DFT results

| Formula | Space group | Method | Result |
|---|---|---|---|
| Au₂In₃Sr₃ | Cmcm | r2SCAN | states at Fermi level with spin-orbit coupling 0.64 per eV per atom |
| Cu₂Ir₂Zn₃ | P1̄ | r2SCAN | mean Bader basin volume (Ir) 18.1 Å³; mean Bader basin volume (Cu) 11.6 Å³; mean Bader basin volume (Zn) 11.0 Å³ |
| La5Ni2Te | I4/mcm | r2SCAN | field gradient Vzz (Te) 1.94 ×10²¹ V/m²; field gradient's asymmetry (Te) 0.00 |
| C₂LaMnRu | I4̄m2 | r2SCAN | nearest neighbours (Mn–C) 2.07 Å; nearest neighbours (Ru–C) 2.07 Å; nearest neighbours (La–C) 3.04 Å |